DFT results

Calculations on BCl3 on hydroxylated monoclinic HfO2(001) with 7.6 bridging OH per nm² (coverage 0.95 × 10¹⁴ cm⁻², molecular state) with rev-vdW-DF2//r2SCAN+rVV10 (remark: not checked against measurements) yield an E_ads (negative for stable adsorption) of -1.75 eV.
Calculations on a C atom (bonded to 3 H and C; one of 2 alike) of intact adsorbed iPrOH on clean amorphous InGaZnO4 (adsorption density 0.86 nm⁻²) with PBEsol ΔSCF on r2SCAN+rVV10 geometries (remark: not checked against measurements; one small patch, and a learned potential made the glass) yield a core-level C 1s binding-energy shift (relative to C bonded to 3 H and C in gaseous iPrOH) of -0.22 eV.
Calculations on wurtzite Al0.67Sc0.33N alloyed with Ca and Si at 4.17% and 4.17% of the cation sites, respectively (fully relaxed, one Al28Sc16Si2Ca2N48 SQS, uniform switching through the layered hexagonal (P6_3/mmc) structure) with r2SCAN meta-GGA (remark: not checked against measurements) yield an energy barrier for polarization reversal of 103.1 meV per formula unit, an energy of the polarization-reversed state with respect to the starting state, for a fixed dopant arrangement of 7.9 meV per formula unit and a Ps along c (ΔP/2) of 111.5 μC/cm².
Calculations on the reaction Si-H* + MgCp2 → Si-Mg(C5H5)* + CpH (ligand exchange on a hydrogen-ended surface) on hydrogen-terminated Si(111) surface with one H atom bonded to each topmost Si (lateral cell size 1.15 nm²) with HSE06-D3(BJ)//r2SCAN+rVV10 (remark: not checked against measurements) yield an adsorption energy E_ads of the reactant (negative = exothermic) of -0.49 eV, a net energy change from isolated reactants to isolated products of 0.41 eV, a net energy change for adsorption plus surface reaction, starting from separated reactants and excluding product desorption of -0.04 eV and a desorption energy of the gaseous byproduct of 0.45 eV.
Calculations on an O atom (bonded to 2 Si at 1.61 to 1.62 Å with an angle of 120°; 3.3 Å from the defect's centre; 0.5 Å into the amorphous SiO2 from the interface) at a Si dangling bond (backed by three Si, a centre of the Pb family) (charge -1; 1.8 Å into the Si from the interface) in a stack of SiO2/Si(110) (model 2) with PBEsol ΔSCF on HSE06 geometries (remark: atoms' shifts narrowly missed their lab check; one small model of the interface) yield an O 1s chemical shift from the average binding energy in the bulk-like region of the amorphous SiO2 in the absence of the defect of -1.56 eV, an oxygen 1s chemical shift excluding final-state screening, referred to the average photoemission line inside the amorphous SiO2 film without the defect of -0.64 eV and a final-state shift ΔEFS(O 1s) vs. the mean line inside a-SiO2 without the defect of -0.92 eV.
Calculations on the first transition state in the aqueous cleavage of the Si-C bond of Si(OH)3-CH2SiH3 (a cluster model of SiC or SiCO) by H3PO4 (3 further explicit waters, etchant at 1 mol/L, dissociative path; at this point: H transfer) with B3LYP-D4/C-PCM yield a Si(central)–C(leaving) bond length of 1.940 Å and an imaginary-mode frequency νi (magnitude) of 1024 1/cm.
With r2SCAN+rVV10, we obtain for orthorhombic Pca2_1 Hf0.5Zr0.5O2 with Gd and Ge on 12.5% and 6.25% of the cation sites and compensating V_O on 3.12% of the O sites (no applied stress, one SQS realization with cell contents Hf13Zr13Gd4Ge2O62) a mean qB(Gd) of 2.21 e, a mean qB(Hf) of 2.72 e, a mean qB(Zr) of 2.68 e, a mean qB(Ge) of 2.48 e and a mean qB(O) of -1.36 e.
With optB88-vdW//r2SCAN+rVV10, we obtain for the reaction Ru(chd)(CO)3 → Ru(chd)(CO)2* + CO (Ru(chd)(CO)3 = tricarbonyl(1,3-cyclohexadiene)ruthenium) at a full inhibitor layer of bis(dimethylamino)dimethylsilane (bound by SiMe2(NMe2)2 + H* → SiC4H12N* + C2H7N; 0.7 per nm²) on methylated amorphous SiO2 (a model of SiOCH), with 2.8 Si-CH3 and 1.4 OH per nm² (1.45 nm² cell) (remark: not checked against measurements; one patch of a glass that a learned potential made; the slab may have a lower form) an E(separated products) − E(separated reactants) of 1.22 eV.
With PBEsol ΔSCF on r2SCAN+rVV10 geometries, we obtain for a C atom (in C4H11OSi; bonded to 3 H and C) of reacted SiMe3(OEt) (split into C4H11OSi (on Ru) and CH3 (on Ru)) on clean (0001) surface of ruthenium (adsorption density 0.99 nm⁻²) (remark: its lab check passed, but had no case like this; other products may be lower; the hole is probably overscreened in this small cell; a charge-transfer final state, so the main line may lie higher) a C 1s core-level binding energy relative to EF (calibrated against one experimental peak) of 284.82 eV.
Calculations on the initially bare (0001) surface of α-Al2O3 after O → 2 Cl exchange at 2.9 O sites per nm² (A = 1.37 nm² per surface cell) with HSE06//r2SCAN+rVV10 yield an E_VBM − E_vac of the slab of -8.71 eV and an E_CBM − E_vac of the slab of -3.85 eV.
With transition-state theory on r2SCAN+rVV10, we obtain for the reaction BuSH → SH* + C4H9* (BuSH = butanethiol) on clean TiN(100) (1.16 nm² periodic slab, gas held at 10 Pa) (remark: this method missed its lab check on sticking probabilities; with estimated vibrations) a log₁₀ of the Arrhenius prefactor for the surface reaction starting from the adsorbed state, in s⁻¹, at 250 °C of 13.4 and a log10 of the rate constant from the adsorbed state in s⁻¹ at 250 °C of 4.7.
With HSE06 hybrid DFT, we obtain for a Ga dangling bond back-bonded to three N atoms near the interface of SiO2 on the polar faces of Al0.25Ga0.75N (0.5 Å inside Al0.25Ga0.75N from interface 1, where its (0001) metal face meets SiO2) (remark: one site in one model; this method failed its lab check on Si and SiC) a thermodynamic charge-state transition energy (+1/0) from the valence band top of Al0.25Ga0.75N of 3.16 eV, a conduction band minimum of Al0.25Ga0.75N minus the (+1/0) charge transition level of 0.56 eV, a defect level (+1/0) above EV of a-SiO2 of 4.14 eV, an Ec − E(+1/0), amorphous SiO2 of 3.33 eV, a thermodynamic charge-state transition energy (0/-1) from the valence band top of Al0.25Ga0.75N of 3.67 eV and a conduction band minimum of Al0.25Ga0.75N minus the (0/-1) charge transition level of 0.05 eV.
With DFT (PBEsol), we obtain for wurtzite ZnO doped with 66.7% Mg on the cation sites ((0001) film, +1% epitaxial strain, one Mg32Zn16O48 SQS supercell) (remark: not checked against measurements) a kt² of 26.7 %.
Calculations on the (21-34) twin boundary in hcp Zr with r2SCAN meta-GGA (remark: not checked against measurements; r2SCAN puts another bulk phase lower; may depend on the cell's size; the boundary is a wide layer) yield a work of decohesion to relaxed, pristine free surfaces of 3.11 J m⁻².
With ωB97X-D3(BJ), we obtain for the pre-reaction complex of the gas-phase silylation RhCl(CO)2 + SiH2Cl2 → Rh(SiHCl2)(CO)2 + HCl (multiplicity: singlet) a H–Cl distance (bond formed in the reaction) of 2.76 Å and a MBO of the H–Cl bond that forms in the reaction of 0.00.
Calculations on W_6 on single-layer MoSe2 (most stable structure located, not reacted with the substrate) with DFT (PBEsol) (remark: the same calculation in r2SCAN+rVV10 missed its lab check; rests on an intact structure that is metastable against reacting with the surface) yield a cluster binding energy per atom vs. separated adatoms on the surface (positive = bound) of 3.95 eV, a detachment energy of one atom to an isolated adatom of 5.71 eV, an E_frag (4 + 2 atoms, fragments adsorbed) of 6.70 eV and an E_frag (3 + 3 atoms, fragments adsorbed) of 7.58 eV.